First-principles data

[r2SCAN+SOC] Ti₆Zr₃CN₂ (space group C2/m, no. 12): calculated bandgap energy = 0.0 eV